First-principles data

We ran DD-RSH-CAM on a Sn atom occupying an Y lattice site (SnY) in cubic yttrium sesquioxide [#206] (site 8a, first coordination shell 6 × O, average site–O distance 2.28 Å) and found that its nearest-neighbour Sn–O distance, charge state -3 is 2.38 angstrom and its Δr(Sn) from the lattice site, q = -3 is 0.76 angstrom. We ran HSE on interstitial H near the interface of pseudomorphic Si0.75Ge0.25 on Si(001) (6.8 Å into the Si from interface 1, bonded to 2 Si at charge +1, bonded to 1 Si at charge -1) (remark: one site in one model; a metastable level; this method missed its lab check; includes rebonding) and found that its Franck–Condon (vertical) charge transition level, 0 → +1, above the Si0.75Ge0.25 valence band edge is 0.62 eV, its Franck-Condon shift in the final state of the 0 → +1 charge transition is 0.04 eV and its total mass-weighted displacement, +1/0 is 5.4 amu^½ Å. We ran HSE06-D3(BJ)//r²SCAN+rVV10 on the reaction RuCpEt(CO)2 → Ru(C5H5)Et(CO)* + CO (RuCpEt(CO)2 = dicarbonyl(cyclopentadienyl)(ethyl)ruthenium) on amorphous WO3 with an OH density of 4.1 nm⁻², as a model of native W oxide (1.46 nm² surface unit cell) (remark: not checked against measurements; its electronic state is in doubt; may be too low, as electrons probably enter the slab's coarsely sampled conduction band; one patch of a glass that a learned potential made) and found that its reaction energy from the separated reactants to the adsorbed products is 0.73 eV, its reaction energy to the fully separated products, referenced to the separated reactants is 0.92 eV and its ΔE_des (gaseous product) is 0.20 eV. We ran scalar-relativistic LDA on an isolated pair of neutral O and Na atoms (lowest electronic state found, head-on collision, by centre-of-mass energy) (remark: not checked against measurements) and found that its minimum internuclear distance at a collision energy of 1 eV is 1.375 angstrom, its minimum internuclear distance at a collision energy of 3 eV is 1.302 angstrom, its minimum internuclear distance at a collision energy of 10 eV is 1.142 angstrom, its minimum internuclear distance at a collision energy of 30 eV is 0.891 angstrom, its minimum internuclear distance at a collision energy of 100 eV is 0.643 angstrom and its minimum internuclear distance at a collision energy of 300 eV is 0.463 angstrom. When the ligand transfer F* + TiCl4 → Cl* + TiFCl3, which hands Cl to a top Al atom (originally bonded to 3 O and 3 F) on surface-fluorinated α-Al2O3(0001), 15.3 F nm⁻² (surface unit cell of 1.37 nm²) is calculated with HSE06-D3(BJ)//r²SCAN+rVV10 (remark: not checked against measurements), the pre-reaction adsorption energy, negative for a bound state is -0.50 eV and the reaction energy from the separated reactants to the separated products, in the surface's lowest form found is 0.81 eV. When the mean line of the regular C atoms inside the electrode in a stack of monoclinic HfO2(001) film with Ti3AlC(001) top and bottom electrodes is calculated with r²SCAN ΔSCF (remark: one small model of the interface), the C 1s binding energy relative to the Fermi level, calibrated to one measured line is 281.98 eV. We ran r²SCAN on an O atom (bonded to 3 In and 1 Ga; 3.78 Å from the defect) at an O vacancy (charge 0; the missing O was bonded to 3 In and 1 Zn; nearest metals Zn at 1.8 Å, In at 1.9 Å, In at 2.1 Å, In at 2.2 Å and In at 3.6 Å) in amorphous In-Ga-Zn-O (In:Ga:Zn = 2:1:1) (remark: such values missed their lab check; a learned potential made the glass; includes a lasting rearrangement of the glass; the sign means little, as η is near 1) and found that its C_Q (e²qQ/h) of ¹⁷O is 2.03 MHz and its electric field gradient asymmetry parameter is 0.91. We ran r²SCAN + one-dimensional multiphonon theory with HSE06 coupling on an Ag atom occupying a Ga lattice site (AgGa) in indium gallium zinc oxide [#10] (cation-ordered structure, total magnetic moment 1 μB for q = -1 and 0 μB for q = -2) (remark: one charge would lose its carrier to a band; from an extrapolated curve; other routes probably dominate; depends on where the coupling is taken; such values missed their lab check badly, and real capture can be far faster) and found that its σp(T = 300 K) for direct multiphonon capture of a hole at a defect of charge -2 is 9.3e-16 cm². When oxygen vacancy in amorphous indium–zinc oxide (In:Zn atomic ratio 1:3) (153-atom supercell, sample 6) is calculated with r²SCAN + transition-state theory (remark: a learned potential made the glass; not checked against measurements; corrected for the glass's own relaxation), the log₁₀ Dq (cm² s⁻¹), q = +2, at 100 °C is -19.3, the log₁₀ Dq (cm² s⁻¹), q = +2, at 200 °C is -15.2, the log₁₀ Dq (cm² s⁻¹), q = +2, at 300 °C is -12.6 and the log₁₀ Dq (cm² s⁻¹), q = +2, at 400 °C is -10.8. When the reaction Rh(CH2CHCHCH2)(Cp)* + O* → Rh(CH2CHCHCH)(Cp)* + OH* on Rh(111) is calculated with harmonic transition-state theory on RPBE//rev-vdW-DF2, the log10 of the site-normalized forward rate constant in s⁻¹ at unit coverages, 200 °C is -4.7, the log10 of the site-normalized forward rate constant in s⁻¹ at unit coverages, 300 °C is -1.7, the log10 of the site-normalized forward rate constant in s⁻¹ at unit coverages, 400 °C is 0.5 and the log₁₀(k_−1/s⁻¹), reverse step, per site with θ = 1 for each reacting adsorbate, T = 300 °C is -5.4. We ran PBEsol ΔSCF on r²SCAN+rVV10 geometries on an N atom (bonded to H and 2 Si, and to Si of the surface) of intact adsorbed SiMe3(NHSiMe3) on clean Si(100)-p(2×2) with buckled dimers (surface coverage 0.85 nm⁻²) (remark: not checked against measurements; at best metastable, as a reacted form is lower) and found that its core-level N 1s binding-energy shift (relative to N bonded to H and 2 Si in gaseous SiMe3(NHSiMe3)) is 1.28 eV. When N on O's site in free-standing monolayer BiOCl is calculated with rev-vdW-DF2 (remark: one charge is never the lowest in HSE06 (negative U); such values missed their lab check), the (+/2+) CTL above the VBM is 0.84 eV, the (+/2+) CTL below the CBM is 1.91 eV, the charge-state transition energy E(+2/+1) on the absolute vacuum scale is -6.82 eV, the (0/+) CTL above the VBM is 0.44 eV, the (0/+) CTL below the CBM is 2.31 eV and the charge-state transition energy E(+1/0) on the absolute vacuum scale is -7.22 eV. We ran r²SCAN on a single layer of SnS-type SnS (-2% in-plane biaxial strain, relaxed starting from a polar phase) (remark: not checked against measurements) and found that its unit-cell length along the armchair direction is 4.395 angstrom, its lattice parameter (zigzag) is 3.868 angstrom, its thickness between the outermost atomic planes is 3.01 angstrom, its polar displacement of the metal atoms along the armchair direction is 0.452 angstrom, its in-plane dipole moment per unit area (2D polarization) is 374 pC/m and its effective charge per metal atom averaged over the polar displacement is 4.4 e. We ran rev-vdW-DF2 on adsorbed Zn(C2H5)(hfac) on ruthenium (0001) (hfac: hexafluoroacetylacetonate) and found that its longest oxygen-carbon bond length in the adsorbate is 1.40 angstrom and its longest carbon-fluorine bond length in the adsorbate is 1.38 angstrom. When the gas-phase reaction Ga(tBu)3 + H2O → Ga(tBu)2(OH) + isobutane is calculated with r²SCAN-D4//PBE0-D3(BJ) (remark: not checked against measurements; the barrier from the reactants' complex may be much higher), the single-step enthalpy barrier at 298 K from separated reactants is 20.0 kJ mol⁻¹. We ran harmonic transition-state theory on rev-vdW-DF2 on the loss of one H atom from adsorbed HCO to the Mo(110) surface, leaving CO* and H* (remark: this method missed its lab check on barriers) and found that its log10 of the rate constant of the forward reaction in s⁻¹ at 200 °C is 7.5, its log10 of the rate constant of the forward reaction in s⁻¹ at 300 °C is 8.6, its log10 of the rate constant of the forward reaction in s⁻¹ at 400 °C is 9.4 and its log₁₀(k_−1/s⁻¹), reverse step, per site with θ = 1 for each reacting adsorbate, T = 300 °C is 5.9.